According to r2SCAN, neutral antisite Tl on the Os sublattice (Tl_Os) in O3OsTl in R-3 (40 atoms per supercell) has a total magnetic moment per cell of 1 μ_B.